DFT results

We ran r²SCAN+U on MnV2O5 (C2/c) and found that its E_form is -2.36 eV per atom.
When He2MoS2 (P3m1) is calculated with G0W0 from r²SCAN, the minimum direct G0W0 band gap (r2SCAN starting point) is 2.43 eV and the G₀W₀/r²SCAN gap difference E_g(direct) − E_g(fundamental) is 0.00 eV.
When LiCu3ZrSe4 (P-43m) is calculated with r2SCAN, the mean atomic volume is 21.8 Å³/atom.
We ran optB88-vdW on Pd2Se3S (P2_1) and found that its mean atomic volume is 21.8 Å³/atom.
When CsTaCl6 (phase not stated) is measured, the formation enthalpy is -1410 kJ/mol (single crystal, 298 K). We ran PBE on CsTaCl6 (R-3) and found that its E_form is -1.63 eV per atom.
We ran HSE06 on BeGeN2 (Cm) and found that its E_form is -0.65 eV per atom.
We ran r2SCAN on VAu5Ga2 (Pmc2_1) and found that its E_form is -0.11 eV per atom.
We ran DD-r²SCANH with spin-orbit coupling on LuYN2 (R-3m) and found that its difference between the lowest direct and fundamental band gaps (E_dir − E_g) in DD-r2SCANH is 0.51 eV.
We ran r2SCAN on HfZrO2 (P-6) and found that its mean atomic volume is 12.7 Å³/atom.
When LuBiV2O8 (I-4m2) is calculated with HSE06, the calculated E_g is 3.87 eV.
When Na2Al2Sb2O7 (P-3) is calculated with r2SCAN, the mean atomic volume is 14.9 Å³/atom.
When Zn2Ni7O10 (C2/m) is calculated with r²SCAN+U (remark: the magnetic order is undecided), the maximum local moment m_max is 1.65 Bohr magnetons, the magnetization is 0.00 T and the energetic preference for ferromagnetism over the lowest-lying alternative ordering is -57 meV per magnetic atom.
We ran r2SCAN on RbZn4P3 (P4/mmm) and found that its density is 4.43 g/cm³, its energy above the lowest-energy combination of other phases is -19 meV/atom and its cohesive energy per atom is 2.51 eV per atom.
We ran r²SCAN+D4 on Bi5Se2S3I5 (Cm) and found that its net spin moment is 0.00 μB per atom.
We ran HSE06 on BaIn2SiS6 (Cc) and found that its calculated E_g is 3.58 eV.
When RhBe4Ga (F-43m) is calculated with PBE, the bulk modulus B_0 is 161 GPa.
When Sm2Ni2Zn (Immm) is calculated with PBE (remark: 4f moments left out), the net spin moment is 0.00 μB per atom.
We ran r2SCAN on Ba4Mo13O14N7 (R-3m) and found that its maximum local moment m_max is 0.77 Bohr magnetons, its magnetization is 0.00 T and its absolute spin polarisation at the Fermi level is 0.0 %.
We ran r²SCAN+U on Al5CrO6(OH)6 (P2_1/m) and found that its mean atomic volume is 7.5 Å³/atom.
We ran r2SCAN on LiSc2NbO6 (Pmn21) and found that its E_form is -3.32 eV per atom.
We ran r²SCAN+rVV10 on K2Al2As2O7 (Imm2) and found that its net spin moment is 0.00 μB per atom.
When RbScS2 (R-3m) is calculated with r²SCAN+rVV10, the E_form is -2.02 eV per atom.
Measurements on KNbO3 (orthorhombic, Amm2) find a density of 4.617 g/cm³. We ran r2SCAN on KNbO3 (Ima2) and found that its density is 3.84 g/cm³ and its cohesive energy per atom is 5.86 eV per atom.
We ran r²SCAN+rVV10 on RbS (P6_3/mmc) and found that its net spin moment is 0.00 μB per atom.
When Sr3Pb3Fe2O12 (R3) is calculated with r²SCAN+U, the calculated E_g is 0.28 eV.
We ran r²SCAN+U on CaDyV2O6 (P2_1) (remark: 4f moments left out; the magnetic order is undecided) and found that its net spin moment is 0.30 μB per atom.
We ran r2SCAN on ThCr2Si2-type SrCo2Si2 (I4/mmm) and found that its density is 5.26 g/cm³, its cohesive energy per atom is 4.57 eV per atom and its electronic density of states at the Fermi level N(E_F) is 0.32 per eV per atom.
We ran HSE06 on RbBaAlF6 (F-43m) and found that its calculated E_g is 9.68 eV.
When Cu2(OH)3Cl (P2_1/m) is calculated with HSE06, the calculated lowest direct bandgap is 3.78 eV.
We ran r2SCAN on Ni2SnGe (Pmn2_1) and found that its mean atomic volume is 14.9 Å³/atom.
We ran PBEsol on K2MoO3F (I4mm) and found that its bandwidth W of the frontier d band is 3.72 eV, its largest hopping integral in the frontier d bands is 0.423 eV, its number of dimensions spanned by the strong hopping paths is 2 and its energy spread of the frontier d-orbital levels is 0.02 eV.
We ran r²SCAN+U on Sr3Co2WO9 (P1) and found that its maximum local moment m_max is 2.86 Bohr magnetons, its magnetization is 0.00 T and its energetic preference for ferromagnetism over the lowest-lying alternative ordering is -1 meV per magnetic atom.